Simulation summary

formula, space group, system, functional, result
Ti2Ga2SnGe, P4mm, -, AM05, electronic DOS in a window of about ±0.4 eV centered on the Fermi energy 0.582 states/eV per atom
GeSeSnTe, "R3m, No. 160", "(11-20) surface plane, 8.4 Å film", GGA-PBEsol, surface energy per unit area 0.32 J/m^2
fcc Ru, -, "substitutional Co (CoRu), 1 in 27", GGA-PBEsol, energy of substitution 0.27 eV
AgP2SbSe6, "C2, No. 5", "nanosheet, 1 layer", LDA, electron affinity χ 4.37 eV
Ge3Pt4Si, "Pm, No. 6", "neutral Pt monovacancy (VPt) (site 1 of 4), 32-atom cell", GGA-PBE, electronic DOS in a window of about ±0.4 eV centered on the Fermi energy 0.271 states/eV per atom
MgS5Zn4, "R3m, No. 160", -, GGA-PBE, atomic volume 20.7 Å3/atom
anti-PbCl2-type Cs2Se, -, "(0 0 1) surface plane, 10.7 Å film", HSE06@PBE, calculated band gap E_g 2.31 eV
beta-GaS, P63/mmc, -, revPBE+D3(BJ), hole effective mass (harmonic mean over directions) 0.490 m_e